Computed values

Ba$_3$SeF$_3$ (space group R-3, rhombohedral) (evaluated at temperature T = 300 K) was studied in r²SCAN+rVV10, where its cubic forces at classical thermal displacements percent of harmonic equals 24, its four phonon percent of heat carrying phonons scattering equals 6 and its tunnelling percent of conductivity equals 7. TiOBr (space group Pmmn) (at 300 K) was studied in r²SCAN+U+rVV10, where its cubic forces at classical thermal displacements percent of harmonic equals 17, its four phonon percent of heat carrying phonons scattering equals 17 and its tunnelling percent of conductivity equals 2. Within r²SCAN+U, MnHf4(PO4)6 (space group R-3) (at 300 K) is found to have a cubic forces at classical thermal displacements percent of harmonic of 12, a four phonon percent of heat carrying phonons scattering of 27 and a tunnelling percent of conductivity of 32. Ga$_3$VO$_7$ (space group R3m, rhombohedral) (evaluated at temperature T = 300 K) was studied in r2SCAN meta-GGA, where its cubic forces at classical thermal displacements percent of harmonic equals 14, its four phonon percent of heat carrying phonons scattering equals 31 and its tunnelling percent of conductivity equals 12. KNaEuNbO5 (space group P4/nmm) (at 300 K) was studied in r2SCAN meta-GGA, where its cubic forces at classical thermal displacements percent of harmonic equals 16, its four phonon percent of heat carrying phonons scattering equals 12 and its tunnelling percent of conductivity equals 12. Within r2SCAN meta-GGA, α-cristobalite germanium dioxide (evaluated at temperature T = 600 K) is found to have a cubic forces at classical thermal displacements percent of harmonic of 21, a four phonon percent of heat carrying phonons scattering of 49 and a tunnelling percent of conductivity of 21. Ti5Si3 (space group P63/mcm) (at 300 K) was studied in r2SCAN meta-GGA, where its cubic forces at classical thermal displacements percent of harmonic equals 12, its four phonon percent of heat carrying phonons scattering equals 4 and its tunnelling percent of conductivity equals 2. Al2CrS4 (space group I-4) (at 300 K) was studied in r2SCAN meta-GGA, where its cubic forces at classical thermal displacements percent of harmonic equals 18, its four phonon percent of heat carrying phonons scattering equals 8 and its tunnelling percent of conductivity equals 2. Sm$_2$O$_2$(CN$_2$) (space group P-3m1, trigonal) (evaluated at temperature T = 300 K) was studied in r2SCAN meta-GGA, where its cubic forces at classical thermal displacements percent of harmonic equals 16, its four phonon percent of heat carrying phonons scattering equals 15 and its tunnelling percent of conductivity equals 3. Within r²SCAN+U, CoAl3O6 (space group R3) (at 600 K) is found to have a cubic forces at classical thermal displacements percent of harmonic of 16, a four phonon percent of heat carrying phonons scattering of 5 and a tunnelling percent of conductivity of 5. CsSnSe3 (space group P-1) (at 300 K) was studied in r²SCAN+rVV10, where its cubic forces at classical thermal displacements percent of harmonic equals 21, its four phonon percent of heat carrying phonons scattering equals 16 and its tunnelling percent of conductivity equals 16. zinc metasilicate ilmenite (evaluated at temperature T = 300 K) was studied in r2SCAN meta-GGA, where its cubic forces at classical thermal displacements percent of harmonic equals 11, its four phonon percent of heat carrying phonons scattering equals 7 and its tunnelling percent of conductivity equals 4. Within r²SCAN+rVV10, B1 calcium selenide (evaluated at temperature T = 600 K) is found to have a cubic forces at classical thermal displacements percent of harmonic of 24, a four phonon percent of heat carrying phonons scattering of 22 and a tunnelling percent of conductivity of 1. Within r2SCAN meta-GGA, CoMn$_2$S$_4$ (space group C2/m, monoclinic) (evaluated at temperature T = 300 K) is found to have a cubic forces at classical thermal displacements percent of harmonic of 20, a four phonon percent of heat carrying phonons scattering of 10 and a tunnelling percent of conductivity of 21. Cr2TiO5 (space group Cmcm) (at 600 K) was studied in r²SCAN+U, where its cubic forces at classical thermal displacements percent of harmonic equals 19, its four phonon percent of heat carrying phonons scattering equals 7 and its tunnelling percent of conductivity equals 6. YbCl2 (space group Pbca) (at 300 K) was studied in r2SCAN meta-GGA, where its cubic forces at classical thermal displacements percent of harmonic equals 23, its four phonon percent of heat carrying phonons scattering equals 7 and its tunnelling percent of conductivity equals 15.